monoclinic InAl7N8 [Cm, #8], Nb(In) center, ordered phase of the alloy by r2SCAN → nearest-neighbour distance dNN of Nb (neighbour: N), charge +2 1.93 Å, displacement of Nb from the lattice site in charge state +2 0.05 Å, nearest-neighbour distance dNN of Nb (neighbour: N), charge +1 1.97 Å, displacement of Nb from the lattice site in charge state +1 0.11 Å, nearest-neighbour distance dNN of Nb (neighbour: N), charge 0 2.04 Å, displacement of Nb from the lattice site in charge state 0 0.26 Å
β-Si3N4 [P63/m, #176], Nb(Si) center by HSE06 (remark: this charge state isn't settled) → nearest-neighbour distance dNN of Nb (neighbour: N), charge -2 2.00 Å, displacement of Nb from the lattice site in charge state -2 0.43 Å, nearest-neighbour distance dNN of Nb (neighbour: N), charge -4 1.79 Å, displacement of Nb from the lattice site in charge state -4 0.79 Å